Computed values

* Ti4Ru3Al (P4/mmm): AM05 density of states N(E) averaged over approximately EF ± 0.2 eV 0.636 states/eV per atom
* TaMn4Ru (F-43m), +1% equibiaxial strain in (111): BEEF-vdW density of states N(E) averaged over approximately EF ± 0.2 eV 1.068 states/eV per atom, E(ε) − E(0) 3.518 meV/atom, average in-plane stress (tensile positive) 4.644 GPa
* Ti2Se (P63/mmc), at the lattice parameters of Hf2Se: MS-PBEl density of states N(E) averaged over approximately EF ± 0.2 eV 0.846 states/eV per atom
* WTaGe2Si2 (Amm2): HSE06 density of states N(E) averaged over approximately EF ± 0.2 eV 0.205 states/eV per atom
* YZr2N3 (I4/mmm), +1% biaxial strain in the (001) plane: PBEsol density of states N(E) averaged over approximately EF ± 0.2 eV 0.273 states/eV per atom, E(ε) − E(0) 4.128 meV/atom, average in-plane stress (tensile positive) 5.168 GPa
* TiAl (Pmma): PBEsol density of states N(E) averaged over approximately EF ± 0.2 eV 1.007 states/eV per atom, Fermi velocity averaged over the Fermi surface 2.268 10⁵ m/s, VRH shear modulus G 68.19 GPa, E_Hill 172.0 GPa, isotropic Poisson ratio (VRH) 0.261, longitudinal wave velocity of the polycrystalline aggregate 7.312 km/s; vs expt.: TiAl (P4/mmm): Young's modulus = 176 GPa; TiAl (γ, P4/mmm): shear modulus = 75.7 GPa (298 K), Poisson's ratio = 0.238
* K6Hg3O (C2/m): HSE06 density of states N(E) averaged over approximately EF ± 0.2 eV 0.429 states/eV per atom
* D019 titanium trialuminide: rSCAN density of states N(E) averaged over approximately EF ± 0.2 eV 0.557 states/eV per atom
* molybdenum mononitride (P63/mmc), +1.5% [0001] uniaxial strain, lateral dimensions fixed: HSE12 density of states N(E) averaged over approximately EF ± 0.2 eV 0.251 states/eV per atom, E(ε) − E(0) 5.452 meV/atom, tension-positive uniaxial stress 11.75 GPa
* HfMoNiSi2 (I-4m2), at the lattice parameters of HfCoNiSi2: r2SCAN+rVV10 density of states N(E) averaged over approximately EF ± 0.2 eV 0.646 states/eV per atom
* AuAl (P213), at the lattice parameters of PtAl: HSE06 density of states N(E) averaged over approximately EF ± 0.2 eV 0.157 states/eV per atom
* hcp Au (P63/mmc): r2SCAN+rVV10 density of states N(E) averaged over approximately EF ± 0.2 eV 0.278 states/eV per atom
* ZrTaSnSe6 (P3m1): HSE06+D3(BJ) density of states N(E) averaged over approximately EF ± 0.2 eV 0.242 states/eV per atom, VRH shear modulus G 31.48 GPa, E_Hill 76.99 GPa, c11 133.5 GPa, c12 31.81 GPa, c13 15.01 GPa
* Ca4Pd4ZnHg (C2/m): r2SCAN+SOC density of states N(E) averaged over approximately EF ± 0.2 eV 0.411 states/eV per atom
* Ta3Rh5 (Cmmm): optB88-vdW density of states N(E) averaged over approximately EF ± 0.2 eV 0.798 states/eV per atom
* W2TiSi2C5 (P3m1): optB88-vdW density of states N(E) averaged over approximately EF ± 0.2 eV 0.507 states/eV per atom